DFT results

Q: What does transition-state theory on RPBE//r²SCAN+rVV10 give for the ligand transfer F* + Hhfac → hfac* + HF, which hands hfac to a top Si atom (originally bonded to 3 O and 1 F) on α-cristobalite SiO2(101) with 4.9 F per nm² (1.63 nm² cell) (remark: r2SCAN+rVV10 missed its lab check on barriers; the products lie above the transition state)?
A: The common logarithm of the reaction frequency per free site in s⁻¹ at 150 °C, gas supplied at 1 Torr is -26.3, the common logarithm of the reaction frequency per free site in s⁻¹ at 250 °C, gas supplied at 1 Torr is -21.5 and the common logarithm of the reaction frequency per free site in s⁻¹ at 350 °C, gas supplied at 1 Torr is -18.2.

Task: estimate the transition-state theory on RPBE//r²SCAN+rVV10 result for the reaction Si3H8(g) → SiH(SiH3)2* + H* (dissociative adsorption) at the two atoms of one dimer (bare Si and bare Si) on 2×1-reconstructed clean Si(001) (2.36 nm² supercell) (remark: r2SCAN+rVV10 missed its lab check on barriers).
Answer: log10 of the number of barrier crossings per second per free site from the gas at 1 Torr, 400 °C -1.7, log10 of the number of barrier crossings per second per free site from the gas at 1 Torr, 600 °C -1.1, log10 of the number of barrier crossings per second per free site from the gas at 1 Torr, 800 °C -0.7 and log10 of the number of barrier crossings per second per free site from the gas at 1 Torr, 1000 °C -0.4